Simulation summary

Calculations on ordered AgAlSe$_{1.5}$Te$_{0.5}$ (#5) with DFT (r2SCAN) yield a static dielectric constant of 9.